Simulation summary

With PET-OMat-S (machine-learned potential), we obtain for TiVO4 (Pc) ((001)-plane biaxial strain: +2.25%) a strain energy of 9.389 meV/atom and a ⟨σ_∥⟩ (tension positive) of 6.061 GPa.